First-principles data

Fe$_{2}$Mg (Fd$\bar{3}$m), $\mathrm{Cu_{Mg}}$ defect, 1 of 8 replaced / HISS / DOS within ~0.4 eV of E$_{F}$ 0.376 states/eV per atom / spin polarization ratio near the Fermi energy -36.59 % / net spin magnetic moment per cell 41.32 Bohr magnetons / highest spin moment of any atom 2.903 Bohr magnetons
Al$_{2}$Zn$_{2}$MgCa (P$\bar{3}$m1), neutral $\mathrm{V_{Mg}}$ defect, 36-atom supercell / GGA-PBEsol / DOS within ~0.4 eV of E$_{F}$ 0.423 states/eV per atom
CuPt$_{8}$Y$_{3}$ (Cm), neutral $\mathrm{V_{Pt}}$ defect (site 3 of 4), 36-atom supercell / r²SCAN / DOS within ~0.4 eV of E$_{F}$ 0.512 states/eV per atom
Ir$_{3}$Ba$_{2}$O$_{9}$ (I23) / BEEF-vdW / DOS within ~0.4 eV of E$_{F}$ 0.634 states/eV per atom
Co$_{6}$WNb (P$\bar{6}$m2) / HSE / DOS within ~0.4 eV of E$_{F}$ 0.522 states/eV per atom
Ba3Ag8Ga3 (P-1), neutral Ag vacancy (next to 4 Ag, 5 Ba and 1 Ga), 28-atom cell / HSE / DOS within ~0.4 eV of E$_{F}$ 0.419 states/eV per atom
Heusler Fe$_{2}$MnSi, $\mathrm{As_{Fe}}$ defect, 1 of 16 replaced / GGA-PBEsol / DOS within ~0.4 eV of E$_{F}$ 0.833 states/eV per atom / spin polarization ratio near the Fermi energy 71.40 % / net spin magnetic moment per cell 27 Bohr magnetons / highest spin moment of any atom 2.438 Bohr magnetons
NiPd$_{2}$Sc$_{3}$ (P4/mmm), $\mathrm{Au_{Pd}}$ defect, 1 of 8 replaced / r²SCAN / DOS within ~0.4 eV of E$_{F}$ 0.649 states/eV per atom
Zr$_{2}$Hf$_{3}$Se$_{7}$Te$_{3}$ (P3m1), $\mathrm{P_{Se}}$ defect (site 6 of 7), 1 of 21 replaced / HSE06+D3(BJ) / DOS within ~0.4 eV of E$_{F}$ 0.112 states/eV per atom
Zr3Ti2NbN6 (P3m1) / OFR2 / DOS within ~0.4 eV of E$_{F}$ 0.396 states/eV per atom
LaMg$_{2}$Ca (Fm$\bar{3}$m) / HSEsol / DOS within ~0.4 eV of E$_{F}$ 0.696 states/eV per atom
PdPt$_{4}$MgSb (P4/mmm), neutral $\mathrm{V_{Mg}}$ defect, 28-atom supercell / HSE / DOS within ~0.4 eV of E$_{F}$ 0.376 states/eV per atom
InRu$_{4}$Nb$_{3}$ (R$\bar{3}$m), vanadium at the Nb position (8-fold site), 1 of 12 replaced / GGA-PBEsol / DOS within ~0.4 eV of E$_{F}$ 0.978 states/eV per atom / spin polarization ratio near the Fermi energy 5.92 % / net spin magnetic moment per cell 1.499 Bohr magnetons / highest spin moment of any atom 0.973 Bohr magnetons
ZrCu$_{2}$Te$_{3}$ (C2/m) / r²SCAN (remark: doubtful: the average over energy may be far from the value at the Fermi level itself, and can even change the other way) / DOS within ~0.4 eV of E$_{F}$ 0.084 states/eV per atom
BaCu2O3 (P2/m) / r²SCAN / DOS within ~0.4 eV of E$_{F}$ 0.298 states/eV per atom
Ir$_{3}$Ca$_{2}$O$_{8}$ (R$\bar{3}$m), $\mathrm{Ag_{Ca}}$ defect, 1 of 4 replaced / GGA-PBEsol / DOS within ~0.4 eV of E$_{F}$ 0.610 states/eV per atom
VMo$_{2}$Se$_{6}$ (Cm) / BEEF-vdW / DOS within ~0.4 eV of E$_{F}$ 0.376 states/eV per atom / spin polarization ratio near the Fermi energy -10.57 % / highest spin moment of any atom 0.535 Bohr magnetons
ZnCo$_{2}$Rh$_{9}$ (P4/mmm) / r²SCAN / DOS within ~0.4 eV of E$_{F}$ 1.028 states/eV per atom / spin polarization ratio near the Fermi energy -24.40 % / highest spin moment of any atom 2.251 Bohr magnetons
PdRh$_{3}$Ba$_{2}$Sb$_{4}$ (P$\bar{4}$m2) / r2SCAN+SOC / DOS within ~0.4 eV of E$_{F}$ 0.606 states/eV per atom
Ga$_{2}$Zn$_{2}$Au$_{2}$Ca (R$\bar{3}$m), $\mathrm{Al_{Zn}}$ defect, 1 of 8 replaced / GGA-PBEsol / DOS within ~0.4 eV of E$_{F}$ 0.371 states/eV per atom
Ga$_{3}$ZnPt$_{4}$La$_{2}$ (P$\bar{4}$m2), neutral $\mathrm{V_{Pt}}$ defect (site 3 of 3), 30-atom supercell / r²SCAN / DOS within ~0.4 eV of E$_{F}$ 0.605 states/eV per atom
CuAuO2 (P21/m) / r2SCAN+D3(BJ) / DOS within ~0.4 eV of E$_{F}$ 0.360 states/eV per atom
Sn$_{2}$Ag$_{6}$Sr (P4/mmm) / HSE / DOS within ~0.4 eV of E$_{F}$ 0.253 states/eV per atom
GaFe$_{3}$Ge$_{2}$ (P6/mmm) / r²SCAN / DOS within ~0.4 eV of E$_{F}$ 0.448 states/eV per atom / spin polarization ratio near the Fermi energy -21.18 % / highest spin moment of any atom 2.284 Bohr magnetons